Simulation summary

Q: What does hybrid DFT (HSE06) give for nitrogen substituting for oxygen (next to 2 Pb) in potassium plumbate [Cmc21] (1 in 18)?
A: The energy of substitution is 4.69 eV.

Task: estimate the hybrid DFT (HSE06) result for Te substituting for Sb in InGaPSb [P3m1] (1 in 9) (remark: doubtful).
Answer: energy of substitution 0.55 eV

Q: What does hybrid DFT (HSE06) give for tantalum substituting for hafnium (site 1 of 2) in Hf2TiNbSi8 [Pm] (1 in 4)?
A: The energy of substitution is 0.85 eV.

Q: What does PET-OMat-S (machine-learned potential) give for cobalt substituting for copper in Ag2CuSnSe4 [I-4] (1 in 4)?
A: The energy of substitution is 0.05 eV.

Task: estimate the PET-OMAD-S (machine-learned potential) result for zirconium substituting for hafnium in HfNiAl5 [P4/mmm] (1 in 4).
Answer: energy of substitution -0.43 eV

Q: What does hybrid DFT (HSE06) give for Br substituting for Se in Sc5Se4 [I4/m] (1 in 12)?
A: The energy of substitution is 1.68 eV.

Task: estimate the hybrid DFT (HSE06) result for carbon substituting for nitrogen (site 3 of 4) in ordered Hf0.875Zr0.125N [P-1] (1 in 16) (remark: doubtful: it includes the strain energy of another functional's geometry).
Answer: energy of substitution 0.94 eV

Task: estimate the hybrid DFT (HSE06) result for lithium substituting for copper in Ca2Pt3Cu [R-3m] (1 in 4).
Answer: energy of substitution -0.29 eV

Task: estimate the hybrid DFT (HSE06) result for hafnium substituting for zirconium in ZrCuGa [F-43m] (1 in 8).
Answer: energy of substitution 0.27 eV

Task: estimate the DFT-PBEsol result for nickel substituting for iron in LaFeSn3 [I4mm] (1 in 5).
Answer: energy of substitution -0.79 eV

Task: estimate the DFT-PBEsol result for Ge substituting for Ga (8-fold site) in MgCo4Ga3 [R-3m] (1 in 12).
Answer: energy of substitution -0.01 eV

Task: estimate the r2SCAN+rVV10 result for indium substituting for selenium in plumboselite (Pb3SeO5) [Cmc21] (1 in 4).
Answer: energy of substitution 0.59 eV

Q: What does MACE-MPA-0+D3(BJ) (machine-learned potential) give for antimony substituting for tin (site 1 of 2) in ZrSnS3Se [P3m1] (1 in 6)?
A: The energy of substitution is 0.83 eV.

Task: estimate the hybrid DFT (HSE06) result for selenium substituting for oxygen (4-fold site) in Ca5Ir3O12 [P-62m] (1 in 24).
Answer: energy of substitution 2.75 eV

Task: estimate the DFT-PBEsol result for mercury substituting for boron in magnesium boron nitride [P4/mmm] (1 in 8).
Answer: energy of substitution 4.38 eV

Task: estimate the rVV10 result for rhenium substituting for platinum in PtTe [R-3m] (1 in 14).
Answer: energy of substitution 2.19 eV

Q: What does DFT-PBEsol give for Ba substituting for Ca in CaSnO3 [R-3] (1 in 6) (remark: doubtful: two programs disagree under PBEsol)?
A: The energy of substitution is 0.83 eV.

Q: What does vdW-DF2 give for Ir substituting for Rh in NbRhCu4 [F-43m] (1 in 4) (remark: doubtful: it includes the strain energy of another functional's geometry)?
A: The energy of substitution is -0.09 eV.

Q: What does PET-OMAD-S (machine-learned potential) give for aluminum substituting for zinc in V2Ir3Zn [P4/mmm] (1 in 4)?
A: The energy of substitution is -1.24 eV.

Task: estimate the r2SCAN+SOC result for selenium substituting for boron (site 4 of 4) in W3CrB4 [P1] (1 in 16) (remark: doubtful: it includes the strain energy of another functional's geometry).
Answer: energy of substitution 5.22 eV

Task: estimate the DFT (r2SCAN) result for cobalt substituting for iron in D019 Fe3Ga (1 in 18).
Answer: energy of substitution -0.18 eV

Q: What does MS-B86bl give for antimony substituting for tellurium (site 5 of 5) in ordered Bi2S0.5Te2.5 [P1] (1 in 15) (remark: doubtful: it includes the strain energy of another functional's geometry)?
A: The energy of substitution is 1.04 eV.

Q: What does r2SCAN+SOC give for rhenium substituting for vanadium in D022 vanadium trialuminide (1 in 9)?
A: The energy of substitution is 0.64 eV.

Q: What does r2SCAN+rVV10 give for copper substituting for zinc in Ca3Ni7Zn2 [C2/m] (1 in 6)?
A: The energy of substitution is 0.47 eV.